compound  symmetry  system  method  remark  result
MoO6SnSr  P312, No. 149  -  SevenNet-0 (machine-learned potential)  -  Voigt–Reuss–Hill shear modulus 29.29 GPa; Hill Young's modulus EH 78.20 GPa; stiffness matrix element C11 161.9 GPa; stiffness matrix element C12 93.42 GPa; stiffness matrix element C13 50.99 GPa; stiffness matrix element C33 76.41 GPa
In2AuSb3  Imm2  -  PBEsol  without LO-TO splitting  highest-frequency Γ mode without LO–TO splitting 172 cm⁻¹
Mg2GeSiO6  R3  -  PBE  -  computed Eg (direct) 4.888 eV
TiReS2Se2  -  sheet  PBE  doubtful  work function 5.66 eV
Ni2NH  P-4m2  at 8 GPa  PBEsol  doubtful  DOS within ~0.2 eV of EF 0.219 states/eV per atom
RuPdNi2Si4  Pm  -  PBEsol  -  DOS within ~0.2 eV of EF 0.247 states/eV per atom
Co3Hf  R-3m, No. 166  -  PET-OMat-S (machine-learned potential)  -  cell volume per atom 12.8 Å³ per atom
F5Li2V  C2/c, No. 15  -  PBE+U  -  cell volume per atom 11.1 Å³ per atom
MnNiCl2I2  Cm  +1.6% uniaxial strain along [001]  rev-vdW-DF2  -  total magnetic moment per atom 1.16 μB/atom
LaY  P-6m2, No. 187  -  LDA  -  DOS within ~0.2 eV of EF 1.651 states/eV per atom
BiIn2Sb  P4mm, No. 99  +1.2% biaxial strain in the (110) plane  PBE+D3(BJ)  doubtful  DOS within ~0.2 eV of EF 0.319 states/eV per atom; strain-induced change in total energy 1.921 meV atom⁻¹
CuGaO2  P-6m2, No. 187  -  MACE-MPA-0 (machine-learned potential)  -  stiffness matrix element C44 39.98 GPa; Voigt-Reuss-Hill Poisson ratio ν_VRH 0.454